Computed values

Q: What does GGA-PBE give for the (11$\bar{2}$0) facet of CuCo (P$\bar{6}$m2) (film 7.4 angstroms in thickness)?
A: The average DOS within approximately ±0.2 eV of the Fermi level is 1.084 states/eV per atom, the spin polarization near the Fermi level is -67.72 % and the largest local magnetic moment (spin contribution) is 1.860 μB.

Q: What does HSE03 give for the (0001) facet of trigonal tellurium (film 6.0 angstroms in thickness)?
A: The calculated band gap is 0.75 eV.
Measurements on bulk Te (P3121) find a band gap of 0.34 eV (crystalline Te).

Q: What does LDA give for the (010) surface of Ti2N2O (Cmc21) (12.0 Å film)?
A: The VBM depth below vacuum is 4.86 eV.

Q: What does PET-OMAD-S (machine-learned potential) give for PtIr (P4/mmm)?
A: The mixing enthalpy (reference states: Pt and Ir, both in space group Fm$\bar{3}$m) is 89.18 meV/atom.

Task: estimate the GGA-PBEsol result for NiPd$_2$PtSi$_3$Ge (Pm).
Answer: atomic volume 14.3 Å3/atom

Task: estimate the optB88-vdW result for the neutral niobium vacancy (VNb) in NbTa$_2$C$_3$ (P$\bar{3}$m1) (24-atom host supercell, chemical potentials taken from the elemental phases) (remark: doubtful: it includes the strain energy of another functional's geometry).
Answer: E$_{form}$ 4.07 eV

Task: estimate the GGA-PBE result for Al$_2$Ga$_2$SbAs$_3$ (Fmm2).
Answer: hole eff. mass (directional harmonic avg.) 0.111 m_0 and excess enthalpy over a mechanical mixture of P$\bar{4}$m2 GaAlSb$_2$ and P$\bar{4}$m2 GaAlAs$_2$ 17.96 meV/atom

Task: estimate the GGA-PBEsol result for Ge$_3$Si$_2$C (P3m1).
Answer: unit-cell edge length a 3.716 Å and c 9.149 Å